First-principles data

r2SCAN meta-GGA run on K3Mn2P2F (space group Imm2) finished: density = 2.80 g/cm³, energy above competing phases = 33 meV/atom, cohesive energy = 3.30 eV/atom